At the rVV10 level, Nb substituting for W in WMoS2Se2 [Pmn21] (1 in 4) shows a ΔE_sub of -0.87 eV.

According to PET-OMat-S (machine-learned potential), HgGa4P4Se [R3m] has an average volume per atom of 22.4 A^3/atom.

At the HSE06 level, the ordered Mg0.2Zn0.8Se (100) surface [No. 82] (18.0 Å thin film) shows a computed bandgap of 2.02 eV.

At the HSE06 level, Mo4RhV5 [No. 123] (remark: doubtful: it includes the strain energy of another functional's geometry) shows a heat of formation of -0.22 eV/atom.

According to TASK, S substituting for Cl (12-fold site) in Ba2SrCl6 [P-62m] (5.56% S) has a net spin magnetic moment per cell of 1 μB and a largest local magnetic moment (spin contribution) of 0.468 μB.

According to r2SCAN+rVV10, an isolated sheet of INbO2 [No. 62] (2-layer-thick film) has a conduction band minimum below the vacuum level of 4.81 eV.

At the HSE06 level, the neutral C_i defect in Ge2Hf2Ti [No. 127] (30-atom cell, μ_i = μ_i(pure element)) (remark: doubtful: it includes the strain energy of another functional's geometry) shows a ΔE_f of -1.54 eV.

According to LDA, Al5P2As3 [C2] has a computed direct gap E_g,dir of 1.890 eV.